First-principles data

Calculations on the reaction Ru(cyclo[C(CH(CH2)(CH3))CHCHC(CH3)CHCH])* → Ru* + cyclo[C(CH(CH2)(CH3))CHCHC(CH3)CHCH]* on Ru(10-15) with rev-vdW-DF2 (remark: this method puts whole depositions too far uphill) yield a ΔE_rxn (species adsorbed separately) of 0.18 eV.